Calculated properties

According to HSE06 + SOC, free carriers (electrons) in Mg2ZnTe3 in Cc has a Seebeck coefficient α for a doping density of 1e+18/cm³ at room temperature of -267 μV/K, a Seebeck coefficient α for a doping density of 1e+19/cm³ at room temperature of -102 μV/K and a Seebeck coefficient α for a doping density of 1e+20/cm³ at room temperature of -38 μV/K.

According to r2SCAN, Nd4B4O11F2 in C2/c has a mean longitudinal optical phonon energy of 59 meV.